DFT results

According to r2SCAN, Pca2₁ HfO2 with 25% Ce on the cation sites (relaxed lattice parameters and positions (zero stress), one Hf24Ce8O64 SQS, no configurational averaging) has a mean static permittivity (at fixed strain) of 27.6, a static permittivity along the long axis a (at fixed strain) of 23.5, a static permittivity along b (at fixed strain) of 28.3 and a static permittivity along the polar axis c (at fixed strain) of 31.1.
According to transition-state theory on r2SCAN+rVV10, HfCl4 adsorbed on a full inhibitor layer of iodoethane (bound by EtI → C2H5* + I*; 1.7 per nm²) on amorphous HfO2 with 6.7 OH/nm² (lateral cell area: 1.19 nm²) (remark: not checked against measurements; one patch of a glass that a learned potential made; with estimated vibrations) has a Arrhenius activation energy of molecular desorption (250 °C) of 1.73 eV, a log10 of the prefactor of molecular desorption in s⁻¹ (250 °C) of 18.2, a log10 of the rate constant of molecular desorption in s⁻¹ (150 °C) of -2.4, a log10 of the rate constant of molecular desorption in s⁻¹ (250 °C) of 1.6 and a log10 of the rate constant of molecular desorption in s⁻¹ (350 °C) of 4.2.